Simulation summary

Ba$_2$Ga$_3$Al$_4$Ge (P$\bar{4}$m2, #115), neutral antisite Ga on the Al sublattice (site 3 of 3), 40-atom supercell, referenced to the pure elements / r²SCAN / defect formation energy -0.15 eV
FeCo$_3$Si$_4$ (R3, #146), neutral antisite Co on the Si sublattice (next to 5 Co, 2 Fe and 6 Si), 32-atom supercell, referenced to the pure elements / MACE-MPA-0 (machine-learned potential) / defect formation energy 1.78 eV
Si$_7$C$_5$Ge$_2$ (Imm2, #44), neutral native Si interstitial, 28-atom supercell, referenced to the pure elements / MACE-MPA-0 (machine-learned potential) / defect formation energy 2.63 eV
CoNi5S8 (I-4m2), neutral Ni vacancy (4-fold site), 28-atom cell, from the pure elements / r2SCAN+rVV10 / defect formation energy 1.70 eV
NiCu$_2$Al$_2$ (R3m, #160), neutral antisite Al on the Cu sublattice (next to 3 Al, 6 Cu and 3 Ni), 35-atom supercell, referenced to the pure elements / GGA-PBEsol / defect formation energy -0.84 eV
MgSc$_2$VO$_6$ (P1, #1), neutral Ar interstitial, 30-atom supercell, referenced to the pure elements / HSE / defect formation energy 7.04 eV
La$_2$Ru$_3$CoGa$_4$ (P$\bar{4}$m2, #115), neutral vacancy on the Ru sublattice (site 1 of 3), 30-atom supercell, referenced to the pure elements / r²SCAN / defect formation energy 0.42 eV
Ga$_5$Al$_3$AsSb$_7$ (Pmm2, #25), neutral antisite Ga on the Al sublattice (site 2 of 3), 32-atom supercell, referenced to the pure elements / DFT-LDA (remark: doubtful: it includes the strain energy of another functional's geometry) / defect formation energy 0.08 eV
Ni3Ga7 (Im-3m), neutral Ni interstitial, 40-atom cell, Ga-rich / GGA-PBEsol / defect formation energy 1.52 eV
W2MoSe2Te4 (P-6m2), neutral Se-on-Mo antisite, 36-atom cell, from the pure elements / DFT-LDA (remark: doubtful: it includes the strain energy of another functional's geometry) / defect formation energy 3.78 eV
RbGaSbH (P3m1, #156), neutral native Rb interstitial, 36-atom supercell, referenced to the pure elements / MS0 (remark: doubtful: it includes the strain energy of another functional's geometry) / defect formation energy 2.15 eV
Hf3ZrS2Se6 (Cm), neutral Se vacancy (site 2 of 4), 36-atom cell, from the pure elements / rVV10 (remark: doubtful: it relaxed to a cell whose proportions differ from the given one's by over 8%) / defect formation energy 3.02 eV
Ga8Se3S5 (P3m1), neutral Se-on-S antisite (site 3 of 5), 48-atom cell, from the pure elements / DFT-LDA (remark: doubtful: it includes the strain energy of another functional's geometry) / defect formation energy 0.32 eV
HfSn$_2$Se$_6$ (P$\bar{3}$m1, #164), neutral antisite Se on the Sn sublattice, 36-atom supercell, referenced to the pure elements / r2SCAN+D3(BJ)-ATM (remark: doubtful: it includes the strain energy of another functional's geometry) / defect formation energy 1.98 eV
SrCoSi (P4/nmm, #129), neutral vacancy on the Sr sublattice, 24-atom supercell, referenced to the pure elements / r²SCAN / defect formation energy 2.52 eV
InAl$_2$BP$_4$ (R3m, #160), neutral vacancy on the B sublattice, 32-atom supercell, referenced to the pure elements / r²SCAN / defect formation energy 1.22 eV